Simulation summary

[derived from our DFT code (r²SCAN) and from the RPA on formation and cohesion (on r²SCAN's orbitals)] orthorhombic VLiRb2S4 in Fddd, No. 70: excess of the RPA's formation energy over the functional's = 0.066 eV per atom
[derived from VASP (r²SCAN) and from the RPA on formation and cohesion (on r²SCAN's orbitals)] Sc2CuS in Cmcm: excess of the RPA's formation energy over the functional's = 0.046 eV per atom
[derived from our DFT code (r²SCAN) and from the RPA on formation and cohesion (on r²SCAN's orbitals)] orthorhombic LiRb2PS4 in Fddd, No. 70: excess of the RPA's formation energy over the functional's = -0.004 eV per atom
[derived from our DFT code (r²SCAN) and from the RPA on formation and cohesion (on r²SCAN's orbitals)] LaCoC2 in Amm2: excess of the RPA's formation energy over the functional's = 0.005 eV per atom
[derived from our DFT code (r²SCAN) and from the RPA on formation and cohesion (on r²SCAN's orbitals)] tetragonal TaGaSr2O6 in I4/m, No. 87: excess of the RPA's formation energy over the functional's = -0.009 eV per atom
[derived from VASP (r²SCAN) and from the RPA on formation and cohesion (on r²SCAN's orbitals)] Ni5Zn3 in Cmmm: excess of the RPA's formation energy over the functional's = -0.023 eV per atom
[derived from VASP (r²SCAN) and from the RPA on formation and cohesion (on r²SCAN's orbitals)] monoclinic TaZr2Te6 in C2/m, No. 12: excess of the RPA's formation energy over the functional's = 0.052 eV per atom
[derived from ABINIT (r²SCAN) and from the RPA on formation and cohesion (on r²SCAN's orbitals)] tetragonal Ti3S in I-4, No. 82: excess of the RPA's formation energy over the functional's = 0.054 eV per atom